Computed values

Within LDA, a (001)-oriented anatase TiO₂/SnO₂ superlattice (alternating 2 and 2 cation planes, zero stress) (remark: not checked against measurements) is found to have an energy relative to 0.5 anatase TiO2 + 0.5 rutile SnO2 of 219.0 meV per formula unit.